DFT results

[HSE06 ΔSCF on r²SCAN+rVV10 geometries] hydroxylated wurtzite ZnO(10-10), with 3.0 terminal OH, 3.0 bridging OH and 3.0 H2O per nm², F atom (in F5W; bonded to W) of the adsorbed product of the step O-H* + WF6 → O-WF5* + HF, coverage 0.75 per nm² (remark: its lab check passed, but had no case like this; the product may have lower forms; less sure, as electrons probably drifted into a level that the hole pulls down): F 1s binding energy (referenced to the vacuum level of the adsorbate-free surface, calibrated to one measured line) = 689.91 eV
[r²SCAN ΔSCF on r²SCAN+rVV10 geometries] HfO2(-111) (monoclinic, hydroxylated, 2.3 terminal OH nm⁻² + 2.3 bridging OH nm⁻²), F atom (bonded to Ta; accepting an H bond from O; one of 3 alike) of intact adsorbed TaF5, at a coverage of 0.76/nm² (remark: its lab check passed, but had no case like this; partly dissociated, with a bond stretched by over 18%; a bond of the surface opens): F 1s binding energy (referenced to the vacuum level of the adsorbate-free surface, calibrated to one measured line) = 690.11 eV
[r²SCAN ΔSCF on r²SCAN+rVV10 geometries] TaN(100) (cubic, clean, distorted), F atom (bonded to Si, and to Ta of the surface; one of 3 alike) of intact adsorbed SiF4, at a coverage of 0.65/nm² (remark: its lab check passed, but had no case like this; the thin slab distorts; the surface is metastable, as it has a lower form; partly dissociated, with a bond stretched by over 18%; the slab is probably too thin, so it may be 0.4 eV off): F 1s BE (vs. E_F, one-point calibration to experiment) = 685.88 eV
[r²SCAN ΔSCF on r²SCAN+rVV10 geometries] bare anatase-phase TiO2 (101) substrate, F atom (bonded to C; one of 2 alike) of intact adsorbed CHF3, at a coverage of 0.86/nm² (remark: its lab check passed, but had no case like this): F 1s binding energy (referenced to the vacuum level of the adsorbate-free surface, calibrated to one measured line) = 693.70 eV
[PBEsol ΔSCF on r²SCAN+rVV10 geometries] bare AlN(10-10) surface, F atom (in C5H2F5O2; bonded to C, and to Al of the surface) of reacted hexafluoroacetylacetone (enol) (split into C5H2F5O2 (on Al and N) and F (on Al)), at a coverage of 1.08/nm² (remark: its lab check passed, but had no case like this; other products may be lower): F 1s binding energy (referenced to the vacuum level of the adsorbate-free surface, calibrated to one measured line) = 693.05 eV
[PBEsol ΔSCF on r²SCAN+rVV10 geometries] α-cristobalite SiO2(101) surface with 4.9 single silanol groups per nm², F atom (in a molecule with no bond to the surface; bonded to Br) of intact adsorbed BrF3, at a coverage of 0.61/nm² (remark: its lab check passed, but had no case like this; less sure, as electrons probably drifted into a level that the hole pulls down): F 1s binding energy (referenced to the vacuum level of the adsorbate-free surface, calibrated to one measured line) = 692.02 eV
[HSE06 ΔSCF on r²SCAN+rVV10 geometries] bare GaN(10-10), F atom (bonded to Ga of the surface; F-surface Ga 1.75 Å) of reacted SF6 (split into F3S (on N), F (on N) and 2 × F (on Ga)), coverage 1.01 per nm² (remark: its lab check passed, but had no case like this; other products may be lower): F 1s binding energy (referenced to the vacuum level of the adsorbate-free surface, calibrated to one measured line) = 688.36 eV